Task: estimate the r2SCAN meta-GGA result for a Rb2CaBr4(010) slab (space group C2/m, #12) (d_slab = 10.8 Å).
Answer: VBM depth below vacuum 6.13 eV

Task: estimate the PBEsol0 result for a neutral missing tantalum atom (v_{Ta}) in MgTa2N4 (space group Cmcm, #63) (cell size N_atoms = 42) (remark: doubtful).
Answer: calculated width of the largest electronic gap close to E_F 0.597 eV, calculated ε(lowest unoccupied) − ε(highest occupied) 0.597 eV and net spin magnetization integrated over the cell 1 μB

Q: What does HISS give for ScAlSe2Te (space group Imm2, #44)?
A: The mixing energy relative to Sc2Se2Te and Al2Se2Te in the Immm structure is 34.68 meV per atom.

Q: What does r2SCAN+rVV10 give for the (100) surface of MgMnCu2S4 (space group I-42m) (8.0 Å film) (remark: doubtful: it includes the strain energy of another functional's geometry)?
A: The surface energy γ is 1.11 J m⁻².

Q: What does TASK give for titanium replacing tungsten (Ti_{W}) in CaWO4 (space group C2/c, #15) (1 out of 4)?
A: The net spin magnetization integrated over the cell is 2 μB and the largest atomic spin magnetic moment is 0.660 μB.

Task: estimate the DFT (PBEsol) result for an Au6CuIn2(110) slab (space group P42/mnm, #136) (d_slab = 12.5 Å).
Answer: electronic DOS in a window of about ±0.2 eV centered on the Fermi energy 0.328 states/eV per atom

Task: estimate the DFT (PBEsol) result for Pt6Cu5As (space group Immm, #71).
Answer: Debye temperature (elastic) 286.6 K

Task: estimate the r2SCAN meta-GGA result for a neutral missing gallium atom (v_{Ga}) in LaHfAu2Ga2 (space group Amm2, #38) (cell size N_atoms = 24).
Answer: mean outward displacement of first-shell atoms from the defect site -0.028 Å and displacement d_max of the most displaced host atom 0.516 Å

Q: What does HSE06 hybrid DFT give for a neutral Au vacancy (site 4 of 5) in Au5In6Sb4 (space group P1) (30-atom cell)?
A: The electronic DOS in a window of about ±0.4 eV centered on the Fermi energy is 0.332 states/eV per atom.

Q: What does DFT (PBEsol) give for gadolinium replacing lanthanum (Gd_{La}) (16-fold site) in La6Al7 (space group R-3m, #166) (1 out of 12)?
A: The substitutional energy is 0.04 eV.

Q: What does rSCAN give for a neutral Ge vacancy in GeSiO4 (space group P21/c) (36-atom cell)?
A: The net spin magnetization integrated over the cell is 4 μB and the largest atomic spin magnetic moment is 0.598 μB.

Task: estimate the r2SCAN meta-GGA result for a neutral Te vacancy (site 3 of 4) in Zn2SeTe (space group P3m1) (48-atom cell).
Answer: mean outward displacement of first-shell atoms from the defect site -0.548 Å and displacement d_max of the most displaced host atom 0.727 Å